Calculations on aqueous [Pt(C2O4)(OH)2(H2O)2] (octahedral, singlet, ligand bound by 2 carboxyl O; ligand, in any protonation state: oxalate) with ωB97M-V/SMD//B3LYP-D4 with no outer waters yield a smallest Pt–O_carboxyl WBI of 0.35, a largest platinum–carboxyl oxygen Wiberg bond order of 0.49, a lowest Pt–OH Wiberg bond index of 0.55, a maximum Pt–OH Wiberg bond index of 0.63, a minimum Pt–water Wiberg bond order of 0.27 and a largest Pt–water Wiberg bond order of 0.33.